gas-phase EI fragmentation BCl$_{2}$(NC$_{4}$H$_{8}$) + e⁻ → [BCl(NC$_{4}$H$_{8}$)]⁺ + Cl + 2e⁻, ligand: pyrrolidino by r2SCAN-D4//ωB97X-D3(BJ) (remark: not checked against measurements) → thermochemical threshold E$_{th}$(0 K) 11.39 eV
gas-phase dissociative ionization e⁻ + BMe3(NMe3) → BMe3⁺ + NMe3 + 2 e⁻ by CCSD(T)//ωB97X-D3(BJ) (remark: not checked against measurements) → thermochemical threshold E$_{th}$(0 K) 10.73 eV
gas-phase dissociative ionization e⁻ + SiMe3(nBu) → SiMe2(nBu)⁺ + CH3 + 2 e⁻ by CCSD(T)//ωB97X-D3(BJ) (remark: not checked against measurements) → thermochemical threshold E$_{th}$(0 K) 9.77 eV
gas-phase ion-pair dissociation e⁻ + SnCl$_{4}$(OH$_{2}$) → SnCl$_{3}$(OH$_{2}$)⁺ + Cl⁻ + e⁻ by CCSD(T)//ωB97X-D3(BJ) (remark: not checked against measurements) → thermochemical threshold E$_{th}$(0 K) 7.27 eV
gas-phase dissociative electron attachment e⁻ + GeCl3(NMe2) → GeCl2(NMe2) + Cl⁻ by CCSD(T)//ωB97X-D3(BJ) (remark: not checked against measurements) → thermochemical threshold E$_{th}$(0 K) 0.32 eV
gas-phase dissociative ionization e⁻ + AlMe2(hmds) → AlMe(hmds)⁺ (rearranged) + CH3 + 2 e⁻, hmds: bis(trimethylsilyl)amido by r2SCAN-D4//ωB97X-D3(BJ) (remark: not checked against measurements) → thermochemical threshold E$_{th}$(0 K) 8.69 eV
gas-phase ion-pair formation e⁻ + BMe2(CH2SiMe3) → BMe(CH2SiMe3)⁺ + CH3⁻ + e⁻ by PBE0-D3(BJ)//ωB97X-D3(BJ) (remark: not checked against measurements) → thermochemical threshold E$_{th}$(0 K) 9.82 eV
gas-phase dissociative electron attachment e⁻ + YCl2(NMe2) → YCl(NMe2) + Cl⁻ by ωB97M-V//ωB97X-D3(BJ) (remark: not checked against measurements) → thermochemical threshold E$_{th}$(0 K) 1.89 eV
gas-phase dissociative ionization e⁻ + CoH(cod) → Co(cod)⁺ + H + 2 e⁻, cod: 1,5-cyclooctadiene by PBE0-D3(BJ)//ωB97X-D3(BJ) (remark: not checked against measurements; the double hybrid and the other functionals disagree; a ground state's spin is unsure) → thermochemical threshold E$_{th}$(0 K) 7.86 eV
gas-phase dissociative ionization e⁻ + TeH(NHtBu) → TeH + NHtBu⁺ (rearranged) + 2 e⁻ by r2SCAN-D4//ωB97X-D3(BJ) (remark: not checked against measurements) → thermochemical threshold E$_{th}$(0 K) 6.79 eV
gas-phase ion-pair formation e⁻ + CrO2(OiPr)2 → CrO2(OiPr)⁻ + OiPr⁺ (rearranged) + e⁻ by PBE0-D3(BJ)//ωB97X-D3(BJ) (remark: not checked against measurements; the double hybrid and the other functionals disagree) → thermochemical threshold E$_{th}$(0 K) 6.05 eV
gas-phase dissociative ionization e⁻ + SbCl3(OMe2) → SbCl2(OMe2)⁺ + Cl + 2 e⁻ by PBE0-D3(BJ)//ωB97X-D3(BJ) (remark: not checked against measurements) → thermochemical threshold E$_{th}$(0 K) 10.12 eV
gas-phase dissociative electron attachment e⁻ + Si(GeH3)(NMe2)3 → Si(NMe2)3 + GeH3⁻ by B2GP-PLYP-D3(BJ)//ωB97X-D3(BJ) (remark: not checked against measurements) → thermochemical threshold E$_{th}$(0 K) 1.74 eV
gas-phase dissociative ionization e⁻ + Hf(OMe)4(OMe2) → Hf(OMe)3(OMe2)⁺ + OCH3 + 2 e⁻ by r2SCAN-D4//ωB97X-D3(BJ) (remark: not checked against measurements) → thermochemical threshold E$_{th}$(0 K) 9.01 eV
the gas-phase dissociative ionization e⁻ + CoCp(CO)(OH2) → Co(CO)(OH2) + Cp⁺ + 2 e⁻ by PBE0-D3(BJ)//ωB97X-D3(BJ) (remark: not checked against measurements; a ground state's spin is unsure) → thermochemical threshold E$_{th}$(0 K) 11.28 eV
gas-phase dissociative electron attachment e⁻ + ZnCpCl → ZnCl + Cp⁻ by CCSD(T)//ωB97X-D3(BJ) (remark: not checked against measurements) → thermochemical threshold E$_{th}$(0 K) 1.43 eV
gas-phase dissociative ionization e⁻ + NbCl5(NMe3) → NbCl5⁺ + NMe3 + 2 e⁻ by B2GP-PLYP-D3(BJ)//ωB97X-D3(BJ) (remark: not checked against measurements) → thermochemical threshold E$_{th}$(0 K) 11.21 eV
gas-phase dissociative ionization e⁻ + Y(NH2)(NEtMe)2 → Y(NH2)(NEtMe)⁺ (rearranged) + NEtMe + 2 e⁻ by r2SCAN-D4//ωB97X-D3(BJ) (remark: not checked against measurements) → thermochemical threshold E$_{th}$(0 K) 8.43 eV
gas-phase dissociative ionization e⁻ + Cu(nacnac)(N2) → Cu(N2)⁺ + nacnac + 2 e⁻, nacnac: N,N'-dimethyl-2,4-pentanediiminato by B2GP-PLYP-D3(BJ)//ωB97X-D3(BJ) (remark: not checked against measurements; spin-contaminated) → thermochemical threshold E$_{th}$(0 K) 11.24 eV
gas-phase dissociative electron attachment e⁻ + TeCl(OtBu) → Te(OtBu)⁻ + Cl by B2GP-PLYP-D3(BJ)//ωB97X-D3(BJ) (remark: not checked against measurements) → thermochemical threshold E$_{th}$(0 K) 0.91 eV
gas-phase dissociative electron attachment e⁻ + VCl3(NEt2) → VCl2(NEt2)⁻ + Cl by B2GP-PLYP-D3(BJ)//ωB97X-D3(BJ) (remark: not checked against measurements; spin-contaminated) → thermochemical threshold E$_{th}$(0 K) 1.09 eV
the gas-phase dissociative ionization e⁻ + YCl3(py) → YCl3 + pyridine⁺ + 2 e⁻, py: pyridine by ωB97M-V//ωB97X-D3(BJ) (remark: not checked against measurements) → thermochemical threshold E$_{th}$(0 K) 10.75 eV
the gas-phase dissociative ionization e⁻ + Ni(allyl)(hfac) → Ni(hfac) + allyl⁺ + 2 e⁻, hfac: hexafluoroacetylacetonato by B2GP-PLYP-D3(BJ)//ωB97X-D3(BJ) (remark: not checked against measurements) → thermochemical threshold E$_{th}$(0 K) 10.38 eV
gas-phase ion-pair formation e⁻ + La(OH)(OiPr)2 → La(OH)(OiPr)⁺ + OiPr⁻ + e⁻ by r2SCAN-D4//ωB97X-D3(BJ) (remark: not checked against measurements) → thermochemical threshold E$_{th}$(0 K) 7.59 eV